Hf2Ti2NbC2N3 (Imm2, #44) by DFT (PBE) => density of states N(E) averaged over approximately EF ± 0.4 eV 0.345 states/eV per atom
PbGe7 (P3m1, #156), indium-on-germanium substitution (site 1 of 7), 1 out of 28 by DFT (r2SCAN) => density of states N(E) averaged over approximately EF ± 0.4 eV 0.098 states/eV per atom